According to OFR2, HfZr5N5 (space group #12) has a net magnetic moment of 0.0 μB per atom. According to r2SCAN, Mg2OS (space group Pmmn) has a net magnetic moment of 0.0 μB per atom. At the HSEsol level, HgAu2SnTe2Se2 (space group #5) shows a net magnetic moment of 0.0 μB per atom. According to r2SCAN+rVV10, Mg4Hg11CrSe16 (space group #121) (remark: the magnetic order is undecided) has a net magnetic moment of 0.1 μB per atom. According to PBEsol, Sc7Ga2Te2 (space group #44) has a net magnetic moment of 0.0 μB per atom. According to r2SCAN, AgAuAl2O4 (space group #187) has a net magnetic moment of 0.0 μB per atom. According to HSE06, Mg2HgTe3 (space group #9) has a net magnetic moment of 0.0 μB per atom. According to r2SCAN+rVV10, ZrTeS (space group #156) has a net magnetic moment of 0.0 μB per atom. According to r2SCANh, NiWO4 (space group P2/c) has a net magnetic moment of 0.0 μB per atom. At the r2SCAN+rVV10 level, CdZn4Te4S (space group Imm2) shows a net magnetic moment of 0.0 μB per atom. At the r2SCAN level, Sr7CaMn4Ge8O4S24 (space group #8) shows a net magnetic moment of 0.0 μB per atom. At the r2SCAN+rVV10 level, CALYO (space group #107) shows a net magnetic moment of 0.0 μB per atom.